First-principles data

At the hybrid DFT (HSE06) level, orthorhombic yttrium gallium selenide (Y<sub>3</sub>GaSe<sub>2</sub>) (space group Immm) shows a softest optical mode frequency at q = 0 (negative if unstable) of 90.97 cm-1. At the DFT (r2SCAN) level, Y2VBiO8 (space group I-4m2) shows a softest optical mode frequency at q = 0 (negative if unstable) of 41.69 cm-1. According to DFT-PBEsol, orthorhombic YTeO (space group Cmce) has a softest optical mode frequency at q = 0 (negative if unstable) of 42.88 cm-1. At the DFT-PBEsol level, CaCuGeH (space group P4/nmm) shows a softest optical mode frequency at q = 0 (negative if unstable) of 59.67 cm-1, a basal-plane resistivity due to electron-phonon scattering at 300 K of 27.11 micro-ohm cm, an e-ph resistivity at 300 K (I ∥ c) of 222.7 micro-ohm cm, an EPC constant λ of 0.830 and a conduction-electron mean free path at 300 K of 3.634 nm. At the HSE06+D3(BJ) level, ZrSn2S3Se3 (space group P3m1) (+0.5% biaxial strain in the (0001) plane) shows a softest optical mode frequency at q = 0 (negative if unstable) of 24.85 cm-1. At the DFT (r2SCAN) level, trigonal indium aluminum nitride (In<sub>2</sub>AlN<sub>3</sub>) (space group P3m1) (at 15 GPa) shows a softest optical mode frequency at q = 0 (negative if unstable) of 59.87 cm-1, an average κ<sub>L</sub> at 300 K of 66.51 W/m-K, a κ<sub>ph</sub>(300 K) perpendicular to the c axis of 76.70 W/m-K, a c-axis κ<sub>lat</sub> at 300 K of 46.15 W/m-K and an orientation-averaged phonon thermal conductivity at 300 K for isotopically pure material of 66.92 W/m-K. At the DFT-PBEsol level, rhombohedral scandium indium nitride (ScInN<sub>2</sub>) (space group R-3m) (at 5 GPa) shows a softest optical mode frequency at q = 0 (negative if unstable) of 144.1 cm-1, an average κ<sub>L</sub> at 300 K of 15.97 W/m-K, a κ<sub>ph</sub>(300 K) perpendicular to the c axis of 16.67 W/m-K, a c-axis κ<sub>lat</sub> at 300 K of 14.57 W/m-K and an orientation-averaged phonon thermal conductivity at 300 K for isotopically pure material of 15.99 W/m-K. According to PET-OMAD-S (machine-learned potential), A15 trichromium silicide (-3% biaxial strain in the (111) plane, other dimensions held) has a softest optical mode frequency at q = 0 (negative if unstable) of 235.4 cm-1. At the DFT-PBEsol level, cubic RhAsSe (space group P2<sub>1</sub>3) (+1.5% biaxial strain in the (111) plane) shows a softest optical mode frequency at q = 0 (negative if unstable) of 120.9 cm-1, a mean electronic dielectric constant ε<sub>∞</sub> of 21.74 and a mean long-wavelength refractive index of 4.663. According to DFT-PBEsol, tetragonal AlBP<sub>2</sub> (space group P-4m2) (+0.5% biaxial strain in the (001) plane) has a softest optical mode frequency at q = 0 (negative if unstable) of 179.8 cm-1, an average κ<sub>L</sub> at 300 K of 85.07 W/m-K, a κ<sub>ph</sub>(300 K) perpendicular to the c axis of 91.01 W/m-K, a c-axis κ<sub>lat</sub> at 300 K of 73.18 W/m-K and an orientation-averaged phonon thermal conductivity at 300 K for isotopically pure material of 86.26 W/m-K. At the PET-OMAD-S (machine-learned potential) level, HfNbMo2 (space group P4/mmm) shows a softest optical mode frequency at q = 0 (negative if unstable) of 98.57 cm-1. According to hybrid DFT (HSE06), tetragonal Ca-La-Zn compound CaLa<sub>2</sub>Zn (space group P4/mmm) (+1.6% biaxial strain in the (100) plane, other dimensions held) has a softest optical mode frequency at q = 0 (negative if unstable) of 75.72 cm-1.